compound  symmetry  case  functional  remark  result
amorphous InGaZnO_x (In/Ga/Zn molar ratio 1/3/6)  -  Zn atom (bonded to 4 O; 3.30 Å from the defect) at an O vacancy (charge +2; the missing O was bonded to 1 Ga and 2 Zn; nearest metals Ga at 1.8 Å, Zn at 2.6 Å, Zn at 3.0 Å, Zn at 3.3 Å and Zn at 3.5 Å)  LAK on r2SCAN geometries  such values missed their lab check; a learned potential made the glass; includes a lasting rearrangement of the glass  C_Q(⁶⁷Zn) 19.0 MHz
[RuF₂(OH)₂(H₂O)₂](aq)  -  six-coordinate octahedral, total spin 1  ωB97M-V/SMD//B3LYP-D4 with no outer waters  -  smallest Ru–F Wiberg bond index (WBI) 0.53; WBI_max(Ru–F) 0.54; lowest Ru–OH Wiberg bond index 0.76; max. WBI(Ru–OH) 0.77; lowest Ru–O(H2O) WBI 0.25; max. WBI(Ru–OH2) 0.26
gallium(III) nitride  P6₃mc, hexagonal  Al replacing Ga at the I2 fault, (0001) plane,, charge state 0  HSE06 on r2SCAN geometries  not checked against measurements  segregation energy at the site closest to the fault plane (negative = bound) 0.017 eV; minimum segregation energy among sites near the fault, negative if attractive 0.001 eV
gaseous SiF2BrI  -  name: bromodifluoroiodosilane  B2GP-PLYP-D3(BJ)//ωB97X-D3(BJ)  not checked against measurements  adiabatic electron affinity Eea 1.10 eV; vertical detachment energy of the anion 2.73 eV
splitting of RhH(PF₃)* into co-products RhH* and PF₃* on the (111) face of rhodium  -  -  harmonic transition-state theory on rev-vdW-DF2  this method missed its lab check on barriers; a ligand is bound by another atom than usual  decadic logarithm of the forward rate coefficient in s⁻¹ at 200 °C 11.6; decadic logarithm of the forward rate coefficient in s⁻¹ at 300 °C 11.8; decadic logarithm of the forward rate coefficient in s⁻¹ at 400 °C 12.0
amorphous InGaZnO_x (In/Ga/Zn molar ratio 1/1/4)  -  Ga atom (bonded to 4 O; 3.26 Å from the defect) at interstitial H (charge -1; as a hydroxyl; nearest metals Zn at 2.4 Å, Zn at 2.5 Å, Ga at 2.5 Å, Ga at 2.8 Å and In at 3.2 Å)  LAK on r2SCAN geometries  such values missed their lab check; a learned potential made the glass; it may ionize in a larger cell; metals trap two of the electrons, and in HSE06 such forms are almost never as stable as charge +1; includes a lasting rearrangement of the glass  ⁷¹Ga quadrupole coupling C_Q (eQV_zz/h) -9.4 MHz
O-site Cl dopant in low-density a-InGaZnO₄ (5.53 g/cc)  -  site average  HSE  a learned potential made the glass; not checked against measurements; the sites that gave a value needn't be typical  O vacancy filling energy relative to ½Cl₂ (q = 0 empty, q = +1 filled, EF at the CBM, negative if exothermic) -1.62 eV; O vacancy filling energy relative to ½Cl₂ (q = +2 empty, q = +1 filled, EF at the CBM, negative if exothermic) -1.85 eV
displacement of 2 H₂O from aqueous [Al(H₂O)₆]³⁺ by one C₄H₄O₆²⁻ ion to form [Al(C₄H₄O₆)(H₂O)₄]⁺  -  ligand, in any protonation state: L-tartrate  ωB97M-V/C-PCM//B3LYP-D4 with no outer waters  the same calculation in ωB97M-V/SMD missed its lab check  base-10 logarithm of the binding constant K at 25 °C 31.7
hafnium mononitride  Fm3̄m, cubic  vacancy-assisted Mo migration, substitutional on the Hf site, paired with V_Hf  r²SCAN  -  Bader atomic charge of molybdenum in the transition-state configuration 0.87 e; m_Mo at the TS 1.40 μB; relaxation volume at the saddle point 4.7 Å3; minimum Mo-N distance at the transition state 1.95 angstrom
amorphous InGaZnO_x (In/Ga/Zn molar ratio 5/1/3)  -  In atom (bonded to 6 O at 2.13 to 2.32 Å), defect-free, melt-quenched sample 4  r²SCAN  such values missed their lab check, which had only other elements; a learned potential made the glass  C_Q(¹¹⁵In) 115 MHz; electric field gradient asymmetry parameter 0.71
first transition state in the aqueous cleavage of the Si-N bond of Si(NH2)2(OH)-N(SiH3)2 (a cluster model of silicon nitride) by acid hydrolysis with H3O⁺  -  3 further explicit waters, etchant at 1 mol/L, associative path; at this point: Si-O forms  B3LYP-D4/C-PCM  -  Si–N(leaving group) distance 1.713 angstrom; unsigned wavenumber of the imaginary mode 55 cm-1; forming Si–O bond distance 2.550 angstrom; attack angle relative to the bond to the leaving group 86 deg
gas-phase reaction Co(EtCp)2 → Co + [CH3][CH2][C]1[CH][CH][CH][CH]1[CH]1[CH][CH][CH][C]1[CH2][CH3]  -  -  ωB97M-V//PBE0-D3(BJ)  this method missed its lab check on main-group barriers; the saddle lies below the separated products; spin-contaminated; a ground state's spin is unsure; a bond opens before this saddle, over an unknown barrier; the products need a change of spin  ΔH‡_298 (single step) 292.8 kJ mol⁻¹
zincblende GeSi  F4̄3m, cubic  Bi_Si center, modeled as ordered, q = +1 defects at 1E20/cm³, no phonon scattering by electrons or holes  HSE06 (partly with r2SCAN force constants) + T-matrix and Boltzmann transport  the same calculation in r2SCAN missed its lab check on dopants that give free carriers; from a small supercell, whose images affect the defect strongly; the real, disordered material conducts heat much less well  lattice thermal conductivity κL at 300 K in the mass-only approximation for defect scattering 42.0 W/m·K; phonon thermal conductivity at 300 K with defect-induced force-constant changes but no mass difference 90.1 W/m·K
2H⁺/2e⁻ reduction of [SnCl₃(OH)₂(H₂O)]⁻ to [SnCl₃]⁻ and 3 H₂O in water  -  -  r2SCAN-D4/SMD//B3LYP-D4 with 12 explicit outer waters  the method's mean absolute error on like measurements is 0.30 V  standard-state reduction potential referenced to SHE 0.15 V
dissociative electron ionisation of an isolated NCl₂Br molecule into NCl₂⁺, atomic bromine and 2 outgoing electrons  -  -  r2SCAN-D4//ωB97X-D3(BJ)  not checked against measurements  Eth (thermochemical, 0 K) 10.96 eV
Si(110) surface with each topmost Si atom capped by one hydrogen atom  -  reaction Si-H* + MoO2Cl2 → Si-(MoO2Cl2·H)*, slab cell with a surface area of 1.25 nm²  r2SCAN+rVV10  not checked against measurements  reaction energy from the separated reactants to the adsorbed products -0.55 eV
nickeline (nickel arsenide)  P6₃/mmc, hexagonal  r2SCAN-relaxed structure  r2SCAN + Boltzmann transport with a constant relaxation time  this method missed its lab check on Hall coefficients for a constant mean free path; the lattice has imaginary phonons at 295 K in one or more functionals; the mean Hall coefficient's sign depends on the scattering that is assumed  ordinary RH (B ∥ a, B → 0, 295 K) 0.582 ×10⁻¹⁰ m³/C; ordinary Hall resistivity per unit field ρH/B at 295 K for weak B along c (negative for electron-like conduction) -0.550 ×10⁻¹⁰ m³/C; orientation-averaged normal Hall coefficient at 295 K (low field, negative for n-type conduction) 0.204 ×10⁻¹⁰ m³/C
w-ZnO:Ca with Ca at 8.33% of cation sites  -  (0001) film, 0% biaxial strain, one Zn₄₄Ca₄O₄₈ SQS  r2SCAN+rVV10  this method missed its lab check  high-frequency dielectric constant perpendicular to the c axis 4.21; high-frequency dielectric constant parallel to the c axis 4.26
β-Ga2O3 (C2/m) with Sn on 4.17% of the Ga sites (1.6×10²¹ cm⁻³)  -  periodic array of neutral dopants, site beside 6 O, at the undoped r2SCAN lattice, site symmetry m, no spin-orbit coupling  HSE06 on r2SCAN geometries  not checked against measurements  n/ND 1; theoretical forbidden energy gap of the dopant-free host 4.149 eV
SiF₄ + N₂H₄ → SiF₃NHNH₂ + HF (gas-phase protonolysis)  -  -  PW6B95-D3(BJ)//ωB97X-D3(BJ)  the same calculation in ωB97M-V missed its lab check on activation energies  enthalpy of activation at 298 K (singlet pathway, from separated reactants) 101.8 kJ mol⁻¹
amorphous InGaZnO_x (In/Ga/Zn molar ratio 3/1/2)  -  O atom (neighbours Zn at 1.89 Å (which has 4 O), In at 2.06 Å (5 O), In at 2.14 Å (5 O), In at 2.52 Å (6 O); 3.4 Å from the defect) at an O vacancy (charge 0; the missing O was bonded to 2 In, 1 Ga and 1 Zn; nearest metals In at 1.5 Å, In at 1.7 Å, Ga at 2.3 Å, Zn at 2.9 Å and Ga at 3.4 Å)  r2SCAN ΔSCF  not checked against measurements; a learned potential made the glass; includes a lasting rearrangement of the glass  O 1s core-level shift (CLS) from the mean O binding energy in the pristine film -0.23 eV
aqueous half-reaction [Fe(NH3)5(H2O)]³⁺ + e⁻ ⇌ [Fe(NH3)5(H2O)]²⁺  -  -  PBE0-D3(BJ)/SMD//B3LYP-D4 with no outer waters and a literature proton hydration energy  the same calculation in ωB97M-V/SMD missed its lab check; the method's mean absolute error on like measurements is 0.38 V  standard-state reduction potential referenced to SHE 1.23 V
non-crystalline Al₃O₃N  -  reaction Al-O + H2O → Al-OH + H-O of one molecule with one Al-O bond, at one 1.72 Å bond picked as typical, with the attacked Al bonded to 3 O and 1 N, and the leaving O to 3 Al at angles of 109° and 144° to the bond, in the product  r2SCAN+rVV10  a learned potential made the glass; other bonds change too; the attacked bond doesn't fully break  leaving-group distance d(Al–O_lg) at the attacked Al 1.87 angstrom; r(Al_attacked–O_molecule) 1.84 angstrom; O(molecule)–H(transferred) distance 1.83 angstrom; distance between the leaving O and the transferred H 0.98 angstrom
gaseous NiF(dmap)⁺  -  cation of: (1-dimethylamino-2-propoxo)fluoronickel  ωB97M-V//ωB97X-D3(BJ)  -  ground state multiplicity M 2